First-principles data

* ZnNi3B4O10 (space group P1): r²SCAN+U bulk modulus B 147 GPa
* Cu2 Pt1 Sc3 (space group P-3m1): r2SCAN meta-GGA bulk modulus B 113 GPa
* CaU2O6 (space group P-3m1): r2SCAN meta-GGA bulk modulus B 158 GPa
* Ir1 O8 Ru3 (space group Immm): r2SCAN meta-GGA bulk modulus B 265 GPa
* Y3GeO7 (space group C2221): r2SCAN meta-GGA bulk modulus B 160 GPa
* CaMnSe2 (space group R-3m): r²SCAN+rVV10 bulk modulus B 63 GPa
* Au1 Cu5 (space group Cmmm): r2SCAN meta-GGA bulk modulus B 161 GPa
* N11 Pr3 Si6 (space group P4bm): r²SCAN+rVV10 bulk modulus B 164 GPa
* As4 Mo1 Ta4 (space group I4/m): r2SCAN meta-GGA bulk modulus B 139 GPa
* C14 MgCo2: r2SCAN meta-GGA bulk modulus B 124 GPa
* Ni1 Si2 Tm1 (space group Cmcm): r2SCAN meta-GGA bulk modulus B 138 GPa
* AlIr2O6 (space group P321): r2SCAN meta-GGA bulk modulus B 262 GPa
* Pd3 Rh2 (space group R-3m): r2SCAN meta-GGA bulk modulus B 212 GPa
* CaNiGa2 (space group Cmcm): r2SCAN meta-GGA bulk modulus B 67 GPa
* Ce2Ni3Ru3B4 (space group P6/mmm): r2SCAN meta-GGA bulk modulus B 205 GPa
* As3 Cu1 O1 Sm2 (space group Pnma): r2SCAN meta-GGA bulk modulus B 91 GPa